Simulation summary

| Formula | Symmetry | System | observed | Method | Remark | Result |
|---|---|---|---|---|---|---|
| Sr3LaScN4 | P-1 | - | - | r²SCAN | - | formation energy -1.16 eV/atom |
| Cu2Zn2O3 | Pc | - | - | r²SCAN | - | density 6.02 g/cm³; energy above competing phases 49 meV/atom; cohesive energy 3.86 eV/atom; states at Fermi level 0.02 per eV per atom |
| tetragonal Ag<sub>2</sub>ZnSnS<sub>3</sub> | I-42m | - | - | r2SCAN+rVV10 | - | density 5.62 g/cm³; energy above competing phases 61 meV/atom; cohesive energy 3.40 eV/atom; states at Fermi level 0.24 per eV per atom |
| orthorhombic YCoSi<sub>2</sub>(103) surface | Immm | spin-paired calculation | - | r²SCAN | - | work function 3.85 eV |
| tetragonal CsCuGeS<sub>4</sub>(001) surface | P4<sub>2</sub>/mnm | - | - | r²SCAN | may be polar | surface energy 0.33 J/m2 |
| monoclinic BaIrTe<sub>3</sub> | P2<sub>1</sub>/c | - | - | r²SCAN | - | formation energy -0.90 eV/atom |
| trigonal Zn<sub>3</sub>Sc<sub>2</sub>N<sub>4</sub> | P-3m1 | - | - | r²SCAN | - | volume 11.4 Å³/atom |
| monoclinic ZnInHfN<sub>3</sub> | P2<sub>1</sub> | - | - | r2SCAN+rVV10 | - | net magnetic moment 0.00 μB/atom |
| orthorhombic MnCoP<sub>2</sub> | Pmn2<sub>1</sub> | u: 7.3, j: 0.88, double counting: fixed, bands: r2scan, kelvin: 600 | - | r2SCAN+DMFT at 600 K with U = 7.3 eV, J = 0.88 eV and a fixed double counting | - | magnetic ions' share of the states at the poorer edge of the gap by DMFT, taken as 0 if there is no gap or a wide band sets it 0.00 % |
| CoO | Pm-3n | - | CoO (phase not stated): density 6.45 g/cm³ (cubic) | r2SCAN+U | - | density 4.25 g/cm³; energy above competing phases 102 meV/atom |
| monoclinic ZrV<sub>2</sub>O<sub>6</sub> | Cm | - | - | a test of r2SCAN+U's magnetic order (no splitting calculated) | not an altermagnet | mean altermagnetic splitting in HSE06 0.000 eV |
| monoclinic CoMnO<sub>3</sub>(OH) | Pm | - | - | r2SCAN+rVV10 | - | largest atomic moment 2.42 μB; magnetisation 0.00 T; lead of parallel spins over the best other order -34 meV per magnetic atom |